With r2SCAN, we obtain for InMg₂NbRh₄ (P4/mmm) an elastic constant (C11) of 277 GPa, an elastic constant (C12) of 98.4 GPa, an elastic constant (C13) of 143 GPa, an elastic constant (C33) of 213 GPa, an elastic constant (C44) of 90.5 GPa and an elastic constant (C66) of 80.4 GPa. With r2SCAN, we obtain for Pd₃Zn₇ (C2/m) an elastic constant (C46) of 2.8 GPa. Calculations on Cr₃Rh₇ (C2/m) with r2SCAN yield an elastic constant (C44) of 177 GPa, an elastic constant (C55) of 108 GPa, an elastic constant (C66) of 176 GPa, an elastic constant (C15) of 28.3 GPa, an elastic constant (C25) of 0.8 GPa and an elastic constant (C35) of -31.7 GPa. With r2SCAN, we obtain for CrIr₄V₃ (Cmmm) an elastic constant (C44) of 207 GPa, an elastic constant (C55) of 165 GPa and an elastic constant (C66) of 171 GPa. With r2SCAN, we obtain for AgAuLa₂Sn₂ (P3m1) an elastic constant (C11) of 138 GPa, an elastic constant (C12) of 62.2 GPa, an elastic constant (C13) of 50.3 GPa, an elastic constant (C33) of 72.5 GPa, an elastic constant (C44) of 46.6 GPa and an elastic constant (C14) of 0.6 GPa. With r2SCAN, we obtain for Ca₃F₇ (C2/m) an elastic constant (C46) of -6.6 GPa. Calculations on Ge₂Pt₇V (I4/mmm) with r2SCAN yield an elastic constant (C11) of 297 GPa, an elastic constant (C12) of 190 GPa, an elastic constant (C13) of 180 GPa, an elastic constant (C33) of 242 GPa, an elastic constant (C44) of 78.1 GPa and an elastic constant (C66) of 130 GPa. Calculations on BiF₈Sb (P2₁/m) with r²SCAN+rVV10 yield an elastic constant (C46) of -1.1 GPa. With r2SCAN, we obtain for Cr3Mn3B4 (Amm2) an elastic constant (C11) of 432 GPa, an elastic constant (C12) of 142 GPa, an elastic constant (C13) of 130 GPa, an elastic constant (C22) of 470 GPa, an elastic constant (C23) of 84.2 GPa and an elastic constant (C33) of 463 GPa. With r2SCAN, we obtain for AlNiTb (P6̄2m) an elastic constant (C11) of 138 GPa, an elastic constant (C12) of 62.5 GPa, an elastic constant (C13) of 87.1 GPa, an elastic constant (C33) of 137 GPa and an elastic constant (C44) of 57.3 GPa. With r2SCAN, we obtain for Ag₂Al₃Zn₄ (C2/m) an elastic constant (C11) of 158 GPa, an elastic constant (C12) of 64.3 GPa, an elastic constant (C13) of 72.5 GPa, an elastic constant (C22) of 122 GPa, an elastic constant (C23) of 65.9 GPa and an elastic constant (C33) of 132 GPa. Calculations on O₄TaV (P2₁/c) with r²SCAN+U yield an elastic constant (C46) of -56.8 GPa. With r²SCAN+U, we obtain for Ni2CrV3(PO4)6 (P1) an elastic constant (C45) of -9.9 GPa, an elastic constant (C46) of 3.5 GPa and an elastic constant (C56) of 5.1 GPa. Calculations on MgRh6Ge3P (P-6m2) with r2SCAN yield an elastic constant (C11) of 296 GPa, an elastic constant (C12) of 144 GPa, an elastic constant (C13) of 165 GPa, an elastic constant (C33) of 254 GPa and an elastic constant (C44) of 91.0 GPa. Calculations on BiLaSe₃ (P2₁/m) with r²SCAN+rVV10 yield an elastic constant (C46) of -0.6 GPa. Calculations on C₂Eu (C2/c) with r2SCAN yield an elastic constant (C11) of 95.5 GPa, an elastic constant (C12) of 27.9 GPa, an elastic constant (C13) of 23.4 GPa, an elastic constant (C22) of 88.0 GPa, an elastic constant (C23) of 53.8 GPa and an elastic constant (C33) of 80.4 GPa.